DFT results

According to DFT (PBEsol), CaCd₃ [Pm3̄m] has a formation energy from the elements of -0.23 eV/atom. Experimentally, CaCd3 (phase not stated) has a formation enthalpy of -126 kJ/mol.

According to SevenNet-l3i5 (machine-learned potential), Ta2O5 [Cmmm] has a formation energy from the elements of -2.84 eV/atom. When Ta2O5 (phase not stated) is measured, the formation enthalpy is -2100 kJ/mol (298 K).

At the DFT (PBEsol) level, KLaTi₂O₆ [I4̄2m] (remark: doubtful: it includes the strain energy of another functional's geometry) shows a formation energy from the elements of -3.12 eV/atom.

According to PET-OMat-S (machine-learned potential), W₂Mo₂SeSTe₆ [Cm] (remark: doubtful: it includes the strain energy of another functional's geometry) has a formation energy from the elements of -0.28 eV/atom.

According to DFT (PBEsol), YTi₂S₄I [P4/mmm] has a formation energy from the elements of -1.39 eV/atom.

At the vdW-DF-C09 level, Ni₂Cu₅ [C2/m] shows a formation energy from the elements of 0.02 eV/atom.

At the DFT (PBE) level, YAl3N4 [Cmmm] shows a formation energy from the elements of -1.08 eV/atom.

At the DFT (LDA) level, ordered In₀.₅Ga₀.₅Se [P6₃mc] (remark: doubtful: it includes the strain energy of another functional's geometry) shows a formation energy from the elements of -0.49 eV/atom.

At the MACE-MPA-0 (machine-learned potential) level, SnPb₅O₈ [P4₂2₁2] shows a formation energy from the elements of -1.37 eV/atom.

According to PET-MAD-S 1.6 (machine-learned potential), a freestanding sheet of GeBi₂Te₄ [R3m] (1-layer-thick film) (remark: doubtful: it includes the strain energy of another functional's geometry) has a formation energy from the elements of -0.18 eV/atom.

At the DFT (LDA) level, Li₂ZrMoO₆ [R3̄] shows a formation energy from the elements of -2.82 eV/atom.

At the DFT (LDA) level, a freestanding sheet of vanadium(III) oxide bromide (VOBr) [Pmmn] (1-layer-thick film) (remark: doubtful: it includes the strain energy of another functional's geometry) shows a formation energy from the elements of -1.93 eV/atom.

At the SevenNet-l3i5 (machine-learned potential) level, Sn₃GeSi₂N₈ [Pm] shows a formation energy from the elements of -0.16 eV/atom.

At the DFT (LDA) level, titanium orthosilicate (TiSiO₄) [Cmmm] shows a formation energy from the elements of -3.24 eV/atom.

According to optB88-vdW, a sheet of CaSiTe3 [R3m] (1 layer) has a formation energy from the elements of -0.36 eV/atom.

According to MACE-MPA-0 (machine-learned potential), GeAs₃ [Im3̄m] has a formation energy from the elements of 0.11 eV/atom.

According to DFT (LDA), WSiC₂ [P6₃mc] has a formation energy from the elements of 0.30 eV/atom.

At the DFT (LDA) level, ordered GaP₀.₄As₀.₆ [Imm2] (remark: doubtful: it includes the strain energy of another functional's geometry) shows a formation energy from the elements of -0.36 eV/atom.

At the PET-OMat-S (machine-learned potential) level, ordered GeSe₀.₅Te₀.₅ [Cm] shows a formation energy from the elements of -0.16 eV/atom.

At the DFT (PBE) level, FeCoB [Fmmm] (remark: doubtful: it includes the strain energy of another functional's geometry) shows a formation energy from the elements of -0.28 eV/atom.

At the DFT (PBE) level, Ti₂NbVSi₈ [C222] shows a formation energy from the elements of -0.53 eV/atom.

According to PBE+D3, LuLaTe₆ [Amm2] (remark: doubtful: it includes the strain energy of another functional's geometry) has a formation energy from the elements of -0.94 eV/atom.

According to PBEsol+D3, MgSn₃O₄ [Amm2] has a formation energy from the elements of -1.62 eV/atom.

According to DFT (PBEsol), alpha-gallium(III) phosphate [P3₁21] has a formation energy from the elements of -2.21 eV/atom. Measurements on GaPO4 (P3121) find a formation enthalpy of -1413 kJ/mol (trigonal).

At the MACE-MPA-0 (machine-learned potential) level, SnGeO4 [I41md] shows a formation energy from the elements of -1.76 eV/atom.

According to SevenNet-0 (machine-learned potential), NiPd2Sb4 [Cm] has a formation energy from the elements of -0.33 eV/atom.

According to SevenNet-0 (machine-learned potential), InAlGaN3 [Cc] has a formation energy from the elements of -0.62 eV/atom.

According to DFT (PBEsol), Ni3RuSi8 [Pm-3m] (remark: doubtful: it includes the strain energy of another functional's geometry) has a formation energy from the elements of -0.43 eV/atom.

According to DFT (PBEsol), NiPtAg₆Cu₈ [Pm] has a formation energy from the elements of 0.08 eV/atom.

At the DFT (LDA) level, InGa3TeSe3 [P3m1] (remark: doubtful: it includes the strain energy of another functional's geometry) shows a formation energy from the elements of -0.44 eV/atom.

According to DFT (PBEsol), GST225 (Ge₂Sb₂Te₅) [Cm] has a formation energy from the elements of -0.06 eV/atom. Measurements on Ge2Sb2Te5 (layered tetradymite-like, P-3m1) find a formation enthalpy of -96.16 kJ/mol (298 K, silver-saturated, extrapolated from 455-505 K, EMF of galvanic cells).

According to SevenNet-l3i5 (machine-learned potential), BiSb₃S₃Te₃ [Cm] (remark: doubtful: it includes the strain energy of another functional's geometry) has a formation energy from the elements of -0.22 eV/atom.